Computed values

Crystal & Space group & Case & Functional & Remark & Result \\
\hline
Ta2Hf2C3(001) slab & C2/m & 15.9 Å thick film & HSE06 & - & mean density of states in a window of roughly ±0.2 eV centred on E_F 0.268 states/eV per atom \\
Mo3NbS8 & Cm & two-dimensional structure, 2-layer-thick film & r2SCAN+D3(BJ) & - & mean density of states in a window of roughly ±0.2 eV centred on E_F 0.282 states/eV per atom \\
Ga5Ba & P6/mmm & - & r²SCAN & - & mean density of states in a window of roughly ±0.2 eV centred on E_F 0.446 states/eV per atom \\
RhSb & Pnma & (001) surface, 12.6 Å film & r²SCAN & - & mean density of states in a window of roughly ±0.2 eV centred on E_F 0.393 states/eV per atom \\
Ir5Cr & Cmmm & - & r2SCAN+SOC & - & mean density of states in a window of roughly ±0.2 eV centred on E_F 0.705 states/eV per atom; largest local spin magnetic moment μ_spin 2.209 Bohr magnetons; largest absolute orbital contribution to an atom's magnetic moment 0.074 Bohr magnetons \\
AlYSi2(10-11) slab & P-3m1 & 16.9 Å thick film & PBEsol & - & mean density of states in a window of roughly ±0.2 eV centred on E_F 0.364 states/eV per atom \\
PtY2Te & - & thin (11-20)-oriented layer, with a thickness of about 10 Å, orientation given in the ordered crystal's own axes & HSEsol+SOC & - & mean density of states in a window of roughly ±0.2 eV centred on E_F 0.422 states/eV per atom \\
Ra2YMoO6 & Fm-3m & (110) surface, 6.0 Å film & r²SCAN & - & mean density of states in a window of roughly ±0.2 eV centred on E_F 0.580 states/eV per atom \\
Mn2Ga2Si & - & (0001) film, about 10 Å thick (on the ordered crystal's own axes), with In for the outermost Ga & PBEsol & - & mean density of states in a window of roughly ±0.2 eV centred on E_F 0.737 states/eV per atom; electron spin polarization in an energy window around E_F 29.26 %; largest local spin magnetic moment μ_spin 1.941 Bohr magnetons \\
SnLaMg2Ge(100) slab & I4mm & 6.6 Å thick film & PBEsol & doubtful & mean density of states in a window of roughly ±0.2 eV centred on E_F 0.867 states/eV per atom \\
Ga2Pt2CaBa(11-20) slab & P-3m1 & 8.8 Å thick film & r²SCAN & - & mean density of states in a window of roughly ±0.2 eV centred on E_F 0.490 states/eV per atom \\
Ga9Ag2Mg3(010) slab & C2/m & 9.6 Å thick film & PBEsol & doubtful & mean density of states in a window of roughly ±0.2 eV centred on E_F 0.415 states/eV per atom \\